DFT results

1. Hg₅Te₄S (R3m): r²SCAN+rVV10 net magnetic moment μ 0.00 μ_B/atom
2. alpha-Bi₂O₂(SeO₃): r²SCAN clamped-ion permittivity ε∞ computed with the r2SCAN functional 4.73
3. ThCu₂In (Fm3̄m): r²SCAN with the coupling to phonons Sommerfeld constant γ from r2SCAN 6.13 mJ/(mol K²)
4. Ti₂WPd (Fm3̄m), spin-orbit: if heavy: Eliashberg theory (on r²SCAN's linear response, with PBEsol's spin-orbit correction) r2SCAN-based isotropic Migdal–Eliashberg critical temperature corrected for spin-orbit interaction where applicable 0.0 K, anisotropic Eliashberg Tc (r2SCAN, with any spin-orbit correction) 0.0 K, dimensionless e-ph coupling constant 0.14, logarithmically averaged phonon energy ħω_log 21.0 meV, Sommerfeld coefficient γ (r2SCAN, SOC-corrected where applicable) 4.21 mJ/(mol K²), λ × mean-squared phonon energy from r2SCAN (SOC correction included, if any) 79 meV²
5. Ga₂SiTe (I4̄2d), gap: HSE06, wavelength: 2000, thickness: 500: r²SCAN with independent particles and HSE06's gap, at long wavelengths independent-particle refractive index in the long-wavelength limit 3.393, IPA birefringence Δn(0) in the static limit 0.033
6. Ag2CdGeS4 (Pmn21), carriers: holes, per-atom: 0.1: r²SCAN superconducting critical temperature Tc at a hole concentration of 0.1 per atom in r2SCAN 0.3 K, anisotropic Tc at a doping of 0.1 holes per atom (r2SCAN) 0.4 K, EPC constant λ at a p-type doping level of 0.1 holes/atom (r2SCAN) 0.40, logarithmic average phonon frequency ω_log at 0.1 holes per atom in r2SCAN 8.8 meV
7. KNbSe₂ (P6₃/mmc): r²SCAN+rVV10 BTE-calculated LTC along the a axis at 300 K using r2SCAN 9.55 W/mK, component of the lattice thermal conductivity tensor along b at 300 K (DFT-r2SCAN, BTE) 9.55 W/mK, phonon thermal conductivity along the c axis at 300 K from r2SCAN Boltzmann transport calculations 5.40 W/mK, phonon mean free path at which the normalized cumulative κL reaches 0.5 (BTE with r2SCAN, T = 300 K) 20.5 nm, average lattice thermal conductivity κL at 300 K without isotope scattering (Boltzmann transport equation, r2SCAN) 8.40 W/mK, relative weight of four-phonon processes in the scattering of heat-conducting phonons at 300 K (r2SCAN Boltzmann transport) 6.5 %
8. CdAuO₂ (P1̄): HSE06 formation energy from the elements -0.52 eV per atom